Formula & Symmetry & System & Functional & Remark & Result \\
\hline
niobium trialuminide & I4/mmm, tetragonal & In_Nb, chemical potentials bounded by the elemental phases or spontaneous vacancy formation, competing compounds not considered & PBEsol on r2SCAN geometries & not checked against measurements & solution energy (Nb-rich, In from bulk In) 3.93 eV; solution energy (Al-rich, In from bulk In) 2.23 eV \\
hafnium oxide & Pca21, orthorhombic & (Y_Hf + C_O) complex, charge 0, spin 1/2, on the O site with 4 Hf at a mean 2.18 Å, about C1 symmetry, nucleus: Hf with 7 O at 1.99 to 2.26 Å, 4.54 Å from the atom with the most spin & PBEsol on HSE06 geometries & the electron may be partly the host's own; the isotropic part lacks core polarization & isotropic ¹⁷⁷Hf hyperfine coupling a 11.0 MHz; axial ¹⁷⁷Hf hyperfine coupling b (A∥ = a + 2b) 1.09 MHz \\
interstitial H in amorphous In-Al oxide (In:Al = 2:1) & - & mean over sites & HISS + transition-state theory with r2SCAN prefactors & a learned potential made the glass; not checked against measurements; in r2SCAN it would probably ionise first at some sites & log10 of the lowest-barrier hop's rate per second (charge -1, H moves among the metals, at 100 °C) 0.8; log10 of the lowest-barrier hop's rate per second (charge -1, H moves among the metals, at 250 °C) 4.3; log10 of the lowest-barrier hop's rate per second (charge -1, H moves among the metals, at 400 °C) 6.3 \\
wurtzite aluminum nitride & P63mc, hexagonal & (Zn_Al + Li_Al) complex, charge -1, spin 1, about Cs symmetry, nucleus: Al with 4 N at 1.87 to 1.91 Å, 1.91 Å from the atom with the most spin & PBEsol on HSE06 geometries & - & quadrupole coupling eQVzz/h of ²⁷Al 4.30 MHz; net spin on the atom (in its Voronoi cell) 0.002 electrons \\
monoclinic gallium oxide & - & (Mg_Ga + C_O) complex, charge 0, spin 1/2, on the O site with 3 Ga at a mean 1.91 Å and the Ga site with 6 O at a mean 2.00 Å, about C1 symmetry, nucleus: C with 1 O at 1.42 Å and 2 Ga at 1.93 to 2.02 Å, part of the defect and with the most spin & r2SCAN on HSE06 geometries & in a test radical the isotropic part was over 25% off the all-electron value & isotropic ¹³C hyperfine coupling a 164 MHz; axial ¹³C hyperfine coupling b (A∥ = a + 2b) 69.0 MHz \\
non-crystalline In–Ga–Zn oxide with [In]:[Ga]:[Zn] = 1:3:6 & - & O atom (bonded to 4 Zn; 2.82 Å from the defect) at interstitial H (charge -1; as a hydroxyl; nearest metals Zn at 2.4 Å, Ga at 2.4 Å, Ga at 2.6 Å, Ga at 2.8 Å and Zn at 3.1 Å) & LAK on r2SCAN geometries & such values missed their lab check; a learned potential made the glass; metals trap two of the electrons, and in HSE06 such forms are almost never as stable as charge +1 & quadrupole coupling C_Q of ¹⁷O -1.86 MHz \\
SiHCl2 adsorbed on the N(CH3)2-precovered Si-terminated TaSi2(10-12) surface (3.9 N(CH3)2/nm²) & - & A = 1.53 nm² & RPBE//rev-vdW-DF2 & the same calculation in rev-vdW-DF2 missed its lab check on clean surfaces; the layer rearranges into a higher form than its reference, and a lower one may exist & formation energy (against HCl(g), SiH4(g) and H2(g)) -0.02 eV \\
anatase TiO2 with 2 In for Ti and 1 W for Ti in 16 formula units & - & lowest arrangement found, stress-free, space group C2 & r2SCAN+rVV10 & not checked against measurements & mean bond length of Ti 1.948 Å; effective coordination number of Ti 5.8; mean bond length of In 2.104 Å; effective coordination number of In 5.9; mean bond length of W 1.896 Å; effective coordination number of W 5.7 \\
Co & P63/mmc & in tension along [0001], other stresses relaxed & RPBE & the same calculation in PBEsol missed its lab check; in PBEsol an instability sets in before the peak & ideal tensile strength (first peak of the true stress) 32.4 GPa \\
diamond cubic silicon & Fd-3m, cubic & (O_i + Zn_Si) complex, spin-polarized, total moment 0 μB at charge state 0 and 1 μB at charge state -1, not the lowest-energy structure but a metastable one at charge state 0 & HSE06 & such energies were too low in their lab check & vertical emission energy if radiative (electron capture at charge 0) 0.06 eV; vertical photoionization energy (electron release from charge -1) 0.74 eV; vertical emission energy if radiative (hole capture at charge -1) 0.40 eV; vertical photoionization energy (hole release from charge 0) 1.08 eV \\
unsupported (001) nanosheet comprising 6 cationic layers of antipolar Pbca-ZrO2 & - & bare surfaces, (hkl) referred to 10.1 × 5.3 × 5.1 Å, 1 Al-for-Zr substitution and 1 H interstitial per 53 Å² cell, dopants in the second cation layer & r2SCAN on r2SCAN+rVV10 geometries & the same calculation in r2SCAN+rVV10 missed its lab check; includes a lasting rearrangement of the host; includes a lasting rearrangement of the host with the dopants in the middle; includes a rearrangement of a face with the dopants in the middle & segregation energy from the film's middle (negative if favorable) -1.133 eV per Al \\
zircon (ZrSiO4) & - & V_Zr, spin magnetic moments of 2 and 1 μB in charge states +2 and +1, respectively & HISS + one-dimensional multiphonon theory with HSE06 coupling & a real capture probably passes through an excited state; depends on where the coupling is taken; such values missed their lab check badly, and real capture can be far faster & direct multiphonon capture cross-section at 300 K (hole capture at charge +1) 3.2e-18 cm² \\
sapphire (alumina) & - & Ru_Al, charge +2, spin 3/2, about C3 symmetry, nucleus: Al with 6 O at 1.80 to 2.06 Å, 2.88 Å from the atom with the most spin, mean of 3 alike & HSE06 & the isotropic part lacks core polarization & principal ²⁷Al hyperfine value (smallest in size) 3.34 MHz; principal ²⁷Al hyperfine value (middle in size) 3.48 MHz; principal ²⁷Al hyperfine value (largest in size) 6.36 MHz \\
amorphous indium-gallium oxide (3:1 In:Ga) & - & O atom (bonded to 3 In and 1 Ga at 1.86 to 2.27 Å), quenched sample no. 6, free of defects & r2SCAN with semicore states & such values missed their lab check; a learned potential made the glass & quadrupole coupling C_Q of ¹⁷O -1.64 MHz \\
Pca2₁ HfO2 with Ca on 6.25% and Ta on 12.5% of the cation sites & - & fully relaxed, one Hf26Ta4Ca2O64 special quasirandom structure (SQS), single-domain, x_1 along the long axis and x_3 along P, with P referenced to fluorite & HSE06 & not checked against measurements & piezoelectric constant d33 -1.3 pm/V; piezoelectric constant d31 -5.8 pm/V; piezoelectric constant d32 -1.4 pm/V; piezoelectric constant d15 -3.3 pm/V; piezoelectric constant d24 8.8 pm/V; piezoelectric constant d33,f of a clamped film (along c) -3.19 pm/V \\
bare NiSi (010) substrate (Pnma axes, b < a, c) & - & N atom (bonded to 2 C and Si, and to Si of the surface) of intact adsorbed SiH2(NEt2)2, at a coverage of 0.44/nm² & PBEsol ΔSCF on r2SCAN+rVV10 geometries & its lab check passed, but had no case like this; the thin slab distorts; the surface is metastable, as it has a lower form & core-level N 1s binding energy (from the Fermi level, calibrated to one measured line) 399.76 eV \\